DFT results

## Ti$_{2}$AlC (space group P6$_{3}$/mmc, hexagonal), F at a vacancy trap on the Al sublattice, F adjacent to 3 Ti
RPBE on rescaled r2SCAN geometries results
remark: not checked against measurements
binding energy of interstitial F to the vacancy (positive if they attract, without zero-point energy): 1.67 eV
binding energy of interstitial F to the vacancy (positive if they attract, with zero-point energy from r2SCAN): 1.65 eV

## amorphous In-Zn-O with In:Zn = 5:1, 13 O atoms (those within 4 Å of the defect) at an O vacancy (charge +2; the missing O was bonded to 3 In and 1 Zn; nearest metals Zn at 1.3 Å, In at 2.3 Å, In at 2.4 Å, In at 2.9 Å and Zn at 3.2 Å)
DFT (r2SCAN) results
remark: not checked against measurements; a learned potential made the glass; includes a lasting rearrangement of the glass; without the cell's charged background, about 0.2 eV higher per unit of positive charge
mean initial-state O 1s binding-energy shift (relative to the same atoms without the defect): 0.10 eV

## silicon oxycarbide (amorphous, 9 at% C, 0 at% H, model formula Si$_{42}$C$_{10}$O$_{64}$), reaction Si-O + CH3OH → Si-OCH3 + H-O of one molecule with one Si-O bond, one scissile bond of 1.67 Å selected for a low-lying transition state, with 4 O around the target Si and 2 Si around the leaving O, whose other bond is at 133° to it
transition-state theory on r2SCAN+rVV10 results
remark: not checked against measurements; the glass is a bond-switching model; other bonds change too; no tunnelling or back reaction
log10 of the rate per bond in s⁻¹ (in equilibrium with the gas at 1 bar, 400 °C): 7.9
log10 of the rate per bond in s⁻¹ (in equilibrium with the gas at 1 bar, 900 °C): 6.8

## monoclinic ZrO$_{2}$ (space group P2$_{1}$/c, monoclinic), palladium incorporated on the zirconium sublattice (PdZr), charge +2, spin 1, about C1 symmetry, nucleus: O with 3 Zr at 2.06 to 2.14 Å, 4.75 Å from the atom with the most spin
r2SCAN on HSE06 geometries results
remark: a lower, rearranged state exists
net spin on the atom (in its Voronoi cell): 0.082 electrons